Simulation summary

crystal	symmetry	case	theory	result	experiment
Ag7PS6	P213	-	HISS	calculated HISS band gap 2.48 eV; offset of the lowest direct gap above the band gap calculated with HISS 0.00 eV	-
orthorhombic SrGe2	-	-	r2SCAN+rVV10	K_0 39 GPa	-
Ga2GeS	I-42d	-	the study of doping limits (r2SCAN+rVV10, against HSE06's band edges)	n-type doping limit below the conduction band minimum 0.355 eV; p-type Fermi level limit above E_v 0.21 eV	-
In2ZnAg2S5	C2221	-	r2SCAN meta-GGA	volume 23.5 Å3/atom	-
GaCa2PN4	Pmn21	neutral N vacancy defect (Vac(N))	r2SCAN meta-GGA	change in net magnetic moment per vacancy 1 μB	-
Cd3ZnSe4	P-43m	-	r2SCAN+rVV10	net spin moment 0.00 μB per atom	-
VIn2O5	Pnma	-	HSE06 hybrid DFT	calculated minimum direct band gap 2.52 eV; mass per unit volume 6.44 g/cm3; signed distance to the hull of all other phases (positive above) 8 meV/atom	density = 6.52 g/cm³ (single crystal, measured density)
Y2AuTe	Cmcm	-	r2SCAN meta-GGA	volume 26.8 Å3/atom	-